Computed values

r²SCAN0 gives rutile-type iron difluoride (under uniaxial strain of -1% in the [100] direction) a net magnetic moment of 0.0 μB per atom. In the lab, FeF2 (amorphous) shows a saturation moment per atom of 1.3 μB (film, approximate; saturated at high field, below 21 K, magnetization).
LAK predicts that double perovskite Ba$_{2}$NiMoO$_{6}$ has a net magnetic moment of 0.2 μB per atom.
DFT-r2SCAN predicts that strontium nickel molybdate (space group I4/m) (under uniaxial strain of +1% in the [100] direction) has a net magnetic moment of 0.2 μB per atom.
WC predicts that Fe$_{6}$PtNi (space group P4/mmm) has a net magnetic moment of 2.1 μB per atom.
DFT-PBE predicts that TbCoGa$_{5}$ (space group P4/mmm) ((100) biaxial strain, ε = +3.6%) has a net magnetic moment of 0.8 μB per atom.
DFT (LDA) predicts that PdNi (space group P$\bar{6}$m2) ((10$\bar{1}$0) biaxial strain, ε = +0.75%) has a net magnetic moment of 0.5 μB per atom.
mBJ predicts that scacchite (manganous chloride) (remark: not the ground state) has a net magnetic moment of 1.7 μB per atom.
LAK gives Fe2CoPtNi4 (space group Pmmm) a net magnetic moment of 1.4 μB per atom.
DFT-PBE predicts that lead ferrotantalate (space group P4/mmm) has a net magnetic moment of 0.4 μB per atom.
RPBE predicts that Eu$_{4}$Ag$_{3}$InAs$_{4}$ (space group P$\bar{6}$m2) has a net magnetic moment of 2.4 μB per atom.
DFT (LDA) gives ordered MoVS$_{3.5}$Se$_{0.5}$ (space group Pm) (under uniaxial strain of -1% in the [001] direction) a net magnetic moment of 0.0 μB per atom.
DFT-PBE gives Cu$_{2}$MnGaSe$_{4}$ (space group I$\bar{4}$) ((001) biaxial strain, ε = -0.8%) a net magnetic moment of 0.5 μB per atom.